DFT results

1. amorphous indium gallium zinc oxide with an atomic ratio of In:Ga:Zn = 2:1:2, hydroxyl's O at an O vacancy holding two H (charge +2): HSE06 on r²SCAN geometries (remark: such values missed their lab check; a learned potential made the glass; some sites aren't minima in HSE06; some sites include a lasting rearrangement of the glass) size of the quadrupole coupling C_Q of ¹⁷O (mean over 7 sites) 5.12 MHz, size of the quadrupole coupling C_Q of ¹⁷O (lowest of 7 sites) 3.47 MHz, size of the quadrupole coupling C_Q of ¹⁷O (highest of 7 sites) 6.57 MHz, scatter (1σ) of the size of the quadrupole coupling C_Q of ¹⁷O (over 7 sites) 1.11 MHz
2. HfO2 [Pca21], N on O's site next to N on O's site, charge -1, spin 1/2, on the O site with 3 Hf at a mean 2.10 Å and the O site with 4 Hf at a mean 2.18 Å, about C1 symmetry, nucleus: Hf with 6 O at 2.02 to 2.24 Å and 1 N at 2.17 Å, 2.17 Å from the atom with the most spin: DD-PBE0 on HSE06 geometries (remark: this charge is never the stable one; the electron may be partly the host's own; the isotropic part lacks core polarization) isotropic ¹⁷⁷Hf hyperfine coupling a -18.4 MHz, axial ¹⁷⁷Hf hyperfine coupling b (A∥ = a + 2b) -0.67 MHz
3. amorphous InGaZnO4, O atom (of a hydroxyl; neighbours Ga at 1.88 Å (which has 4 O), In at 2.23 Å (6 O); H at 0.992 Å; 0.99 Å from the defect) at interstitial H (charge +1; as a hydroxyl; nearest metals Ga at 2.5 Å, Ga at 2.5 Å, In at 2.8 Å, In at 2.8 Å and Ga at 3.2 Å), 1 eV broadening, energy scale calibrated to ZnO's measured peak: LAK with a full core hole on r²SCAN geometries (remark: not checked against measurements; a learned potential made the glass; includes a lasting rearrangement of the glass) peak cross-section of the O K-edge absorption (1st of 3 peaks) 0.72 Mb, peak cross-section of the O K-edge absorption (2nd of 3 peaks) 1.43 Mb, peak cross-section of the O K-edge absorption (3rd of 3 peaks) 0.44 Mb
4. amorphous Ga-Zn oxide (Ga:Zn = 1:2), Zn atom (bonded to 4 O; 3.50 Å from the defect) at interstitial H (charge -1; as H on metal; nearest metals Zn at 1.6 Å, Zn at 1.7 Å, Zn at 2.0 Å, Zn at 2.7 Å and Zn at 3.4 Å): LAK on r²SCAN geometries (remark: such values missed their lab check; a learned potential made the glass; usually not the lowest form at this charge; the sign means little, as η is near 1) quadrupole coupling C_Q of ⁶⁷Zn -31.6 MHz
5. unsupported monoclinic θ-Al2O3(010) film (C2/m, 10 cation layers), indices for (a, b, c) = (11.8, 2.9, 5.6) Å, 3 HF(ads) per 64 Å² on each side: r²SCAN+rVV10 (remark: not checked against measurements) mean bond length in cation layer 1 (counted from the surface, mean of both faces) 1.760 Å, mean bond length in cation layer 2 (counted from the surface, mean of both faces) 1.852 Å, mean bond length in cation layer 3 (counted from the surface, mean of both faces) 1.848 Å, mean bond length in cation layer 4 (counted from the surface, mean of both faces) 1.850 Å, mean bond length in cation layer 5 (counted from the surface, mean of both faces) 1.849 Å
6. wurtzite AlN, Y_Al-B_Al complex, q = 0: r²SCAN (remark: such values missed their lab check) initial-state N 1s binding-energy shift from the perfect crystal (one atom 1.1 Å from the defect's centre) 0.07 eV, initial-state N 1s binding-energy shift from the perfect crystal (one atom 2.1 Å from the defect's centre) -0.53 eV, initial-state N 1s binding-energy shift from the perfect crystal (mean over 2 atoms 2.6 Å from the defect's centre) 0.69 eV, initial-state N 1s binding-energy shift from the perfect crystal (mean over 2 atoms 3.0 Å from the defect's centre) -0.58 eV, initial-state N 1s binding-energy shift from the perfect crystal (one atom 3.5 Å from the defect's centre) -0.27 eV
7. SiO2 layer on Si(001), Si dangling bond (backed by three Si, a centre of the Pb family) near the interface, 0.9 Å into the Si from interface 1, total charge -1, reaction: Si-H + H in a bond of the channel → bare Si + H2: r²SCAN (remark: one path at one site in one model; the bonds that change differ from those named; the same calculation in HSE06 missed its lab check) energy of the transition state relative to the neutral dangling bond alone, H2 in the gas and an electron at the conduction edge of Si 0.50 eV, energy of the final state relative to the neutral dangling bond alone, H2 in the gas and an electron at the conduction edge of Si -0.01 eV
8. a-InZnO (In:Zn = 1:2), O atom (bonded to 1 In and 3 Zn; 2.99 Å from the defect) at an O vacancy (charge 0; the missing O was bonded to 4 Zn; nearest metals Zn at 1.4 Å, Zn at 1.6 Å, Zn at 1.7 Å, Zn at 2.3 Å and Zn at 3.1 Å): LAK on r²SCAN geometries (remark: such values missed their lab check; a learned potential made the glass) quadrupole coupling C_Q of ¹⁷O 2.00 MHz
9. a-InGaO (In:Ga = 2:1), In atom (bonded to 6 O; 3.73 Å from the defect) at an O vacancy holding one H (charge +1; as H on metal; the missing O was bonded to 4 In; nearest metals In at 2.0 Å, In at 2.3 Å, In at 2.4 Å, In at 2.5 Å and In at 3.3 Å): r²SCAN (remark: not checked against measurements; a learned potential made the glass; includes a lasting rearrangement of the glass; without the cell's charged background, about 0.2 eV higher per unit of positive charge; with the core hole its sign may differ) initial-state In 1s binding-energy shift (relative to its element's mean in the defect-free film) -0.34 eV, initial-state In 1s binding-energy shift (relative to the same atom without the defect) -0.39 eV
10. SiI2N(CH3)2* → SiIN(CH3)2* + I* on the Si-terminated Mo5Si3(110) surface: harmonic transition-state theory on r²SCAN+rVV10//rev-vdW-DF2 (remark: the same calculation in rev-vdW-DF2 missed its lab check on barriers) log10 of the forward rate constant in s⁻¹ (200 °C) 11.6, log10 of the forward rate constant in s⁻¹ (300 °C) 11.8, log10 of the forward rate constant in s⁻¹ (400 °C) 11.9, log10 of the backward rate constant in s⁻¹ (300 °C, per site at unit coverages) 1.4
11. Ge [#227], substitutional Ag on the Ge site at a perfect screw dislocation, Burgers vector 1/2⟨110⟩, line along ⟨110⟩, core structure: glide set, reconstructed with a double period, one defect per 16.1 Å of line: dielectric-dependent r²SCAN hybrid on r²SCAN geometries (remark: the same calculation in r2SCAN missed its lab check in Si; an electronic state is unsure) binding energy to the dislocation (positive if they attract, charge -1) 1.45 eV
12. CO2 adsorbed on CO-precovered Ir(211) with 7.3 CO per nm², supercell area of 1.09 nm²: r²SCAN+rVV10//rev-vdW-DF2 (remark: the same calculation in rev-vdW-DF2 missed its lab check on clean surfaces; the layer rearranges into a lower form than its reference) adsorption energy (negative if bound) -0.68 eV, change in adsorption energy from the clean surface (positive if weaker) 0.12 eV